In-Ga-Zn oxide (amorphous, 5:1:3 metal atomic ratio), H atom (neighbours Zn at 1.66 Å (which has 4 O), In at 2.07 Å (5 O); nearest O at 2.56 and 2.56 Å) at an O vacancy holding one H (charge -1; as H on metal; the missing O was bonded to 3 In and 1 Zn; nearest metals In at 1.6 Å, In at 2.0 Å, Zn at 2.1 Å, In at 2.7 Å and In at 3.4 Å) by HSE06 on r2SCAN geometries (remark: such values missed their lab check, which had only other elements; a learned potential made the glass; it may ionize in a larger cell; metals trap two of the electrons, and in HSE06 such forms are almost never as stable as charge +1) => electric quadrupole coupling constant C_Q of the ²H nucleus 0.060 MHz, asymmetry parameter of the nuclear quadrupole interaction 0.13
amorphous In-Ga-Zn oxide (In:Ga:Zn = 2:3:1), H atom (neighbours Ga at 1.62 Å (which has 4 O), In at 2.27 Å (5 O); nearest O at 2.55 and 2.62 Å) at an O vacancy holding one H (charge -1; as H on metal; the missing O was bonded to 2 In and 2 Ga; nearest metals Ga at 1.8 Å, In at 2.4 Å, Ga at 2.5 Å, In at 3.1 Å and In at 3.3 Å) by r2SCAN (remark: such values missed their lab check, which had only other elements; a learned potential made the glass; it may ionize in a larger cell; metals trap two of the electrons, and in HSE06 such forms are almost never as stable as charge +1) => electric quadrupole coupling constant C_Q of the ²H nucleus 0.063 MHz, asymmetry parameter of the nuclear quadrupole interaction 0.17
amorphous In-Zn oxide (In:Zn = 5:1), H atom (of a hydroxyl; nearest O at 0.984 and 1.91 Å; its O has In at 2.23 Å (which has 6 O), In at 2.26 Å (5 O), In at 2.28 Å (5 O)) at interstitial H (charge +1; as a hydroxyl; nearest metals In at 2.4 Å, In at 2.6 Å, Zn at 2.8 Å, In at 2.8 Å and In at 2.8 Å) by LAK on r2SCAN geometries (remark: such values missed their lab check, which had only other elements; a learned potential made the glass) => electric quadrupole coupling constant C_Q of the ²H nucleus 0.239 MHz, asymmetry parameter of the nuclear quadrupole interaction 0.07
low-density a-InGaZnO$_{4}$ model with ρ = 5.53 g·cm⁻³, H atom (neighbours In at 1.98 Å (which has 4 O), In at 2.10 Å (5 O); nearest O at 2.57 and 2.67 Å) at an O vacancy with one H 2.6 Å away (charge -1; as H on metal; the missing O was bonded to 2 In and 1 Zn; the metals nearest to the vacant site are In at 1.5 Å, In at 1.9 Å, Zn at 3.3 Å, Zn at 3.4 Å and Zn at 3.5 Å) by r2SCAN (remark: such values missed their lab check, which had only other elements; a learned potential made the glass; the structure isn't a minimum in HSE06; metals trap two of the electrons, and in HSE06 such forms are almost never as stable as charge +1; the sign means little, as η is near 1) => electric quadrupole coupling constant C_Q of the ²H nucleus -0.023 MHz, asymmetry parameter of the nuclear quadrupole interaction 0.96